Computed values

reaction cyclo[CH2CH2CHCHCH]* → CpH* + H* on Si-terminated PtSi(011) (axes b < a < c)
functional: harmonic transition-state theory on r²SCAN+rVV10//rev-vdW-DF2
remark: the same calculation in rev-vdW-DF2 missed its lab check on barriers
log10 of the forward rate coefficient in s⁻¹ at 200 °C: 4.0
log10 of the forward rate coefficient in s⁻¹ at 300 °C: 5.7
log10 of the forward rate coefficient in s⁻¹ at 400 °C: 7.0
300 °C reverse rate constant per site at unit coverages, log10(k/s⁻¹): 0.3

bare Ru(0001), reaction Ru(dmbd)(CO)3 → Ru(dmbd)(CO)2* + CO* (Ru(dmbd)(CO)3 = tricarbonyl(2,3-dimethylbutadiene)ruthenium) at a full inhibitor layer of trimethoxy(propyl)silane (bound by Si(nPr)(OMe)3 → SiC6H15O3* + ½ H2; 1.9 per nm²), less one molecule per cell,, 1.57 nm² cell
functional: rev-vdW-DF2//r²SCAN+rVV10
remark: not checked against measurements
ΔE_rxn (separated reactants → adsorbed products): -3.44 eV

layered hexagonal GaN doped with 25 cat% Dy, held flat, fully relaxed, single Ga36Dy12N48 SQS
functional: HSE06 on r²SCAN+rVV10 geometries
remark: not checked against measurements
E − Ewz: 326.1 meV per formula unit

isolated neutral Fe–Ag diatomic system, lowest-energy state found, with respect to the isolated atoms
functional: scalar-relativistic ωB97M-V
remark: not checked against measurements
pair potential V(r) at r = 0.7 Å: 569.6 eV
pair potential V(r) at r = 0.8 Å: 332.8 eV
pair potential V(r) at r = 0.9 Å: 204.2 eV
pair potential V(r) at r = 1 Å: 129.5 eV
pair potential V(r) at r = 1.1 Å: 83.88 eV
pair potential V(r) at r = 1.2 Å: 54.53 eV

glassy Ga2O3, reaction Ga-O + H2O → Ga-OH + H-O of one molecule with one Ga-O bond, scission of one 1.79 Å bond chosen for its low-energy product, with 4 O around the attacked gallium and 2 Ga subtending 103° at the leaving oxygen
functional: r²SCAN on r²SCAN+rVV10 geometries
remark: barely checked against measurements; a learned potential made the glass; other bonds change too; probably about 0.2 eV too low, to judge by coupled cluster on molecules; the search is unsure in glasses with a metal; includes the molecule's move from another atom, where it may react more easily; the attacked bond doesn't fully break
activation energy relative to the molecule's lowest-energy state next to the bond: 0.62 eV

HCl-covered MgO(100) (5.7 HCl/nm², initially bare), removal of one surface atom as MgCl2(g), 1.41 nm² supercell
functional: RPBE//r²SCAN+rVV10
remark: not checked against measurements; a rebuilt layer, which a real surface needn't reach; an upper bound
ΔE_rem (minimum over sites found, any ligands supplied by the surface): 1.54 eV

cubic BAs (space group F-43m), vacancy on As's site, charge +1
functional: HSE06 hybrid DFT
remark: from a small supercell, whose images affect the defect strongly; a lower structure may have been missed; this charge state may not be the stable one
vacancy–B distance (4 nearest B atoms): 2.21 Å

Sc-substituted wurtzite GaN (8.33% cation-site substitution), (0001) film with εxx = εyy = -1% in the film plane, one Ga44Sc4N48 SQS supercell, all dipoles reversed together via the layered hexagonal structure
functional: r²SCAN+rVV10
remark: not checked against measurements
ΔEsw (switching barrier): 570.0 meV per formula unit
energy of the polarization-reversed state with respect to the starting state, for a fixed dopant arrangement: 0.0 meV per formula unit

a-InGaZnO (In:Ga:Zn = 1:3:6), O atom (bonded to 1 In, 1 Ga and 1 Zn; 3.80 Å from the defect) at an O vacancy (charge 0; the missing O was bonded to 2 In, 1 Ga and 1 Zn; nearest metals Zn at 1.8 Å, In at 1.8 Å, Ga at 2.3 Å, In at 2.6 Å and Zn at 3.3 Å)
functional: r2SCAN meta-GGA
remark: such values missed their lab check; a learned potential made the glass; it may ionize in a larger cell
¹⁷O quadrupolar coupling constant C_Q: 6.03 MHz
EFG tensor asymmetry: 0.38

added oxygen atom in amorphous Ta4N5, single cell, lowest-energy site, Ta neighbors at 1.97, 2.15 and 2.20 Å
functional: r2SCAN meta-GGA
remark: a most stable site has a host atom moved to another place, and a lower one may have been missed; a learned potential made the glass
lowest of the three local vibrational mode (LVM) frequencies of O in the frozen host: 334 1/cm
ν2 of O (fixed host, ν1 ≤ ν2 ≤ ν3): 438 1/cm
wavenumber of the highest of three localised oxygen modes in a rigid host: 566 1/cm

amorphous InGaZnO4 generated with a cooling rate of 270 K/ps, Ga atom (bonded to 4 O; 3.11 Å from the defect) at an O vacancy holding one H (charge -1; as H on metal; the missing O was bonded to 2 In, 1 Ga and 1 Zn; nearest metals Zn at 1.8 Å, In at 1.8 Å, Ga at 1.9 Å, In at 2.7 Å and Ga at 3.3 Å)
functional: HSE06 on r²SCAN geometries
remark: such values missed their lab check; a learned potential made the glass; it may ionize in a larger cell; metals trap two of the electrons, and in HSE06 such forms are almost never as stable as charge +1; includes a lasting rearrangement of the glass
C_Q(⁷¹Ga): -14.3 MHz

gaseous CoCp(CO)(PF3)
functional: PBE0-D3(BJ)
dipole moment: 2.77 D
E(HOMO): -6.20 eV
calculated frontier orbital energy gap: 5.08 eV
zero-point vibrational energy (ZPVE): 275.6 kJ/mol
S°(298 K): 449 J/(mol K)
ω of the strongest IR band (harmonic): 2107 1/cm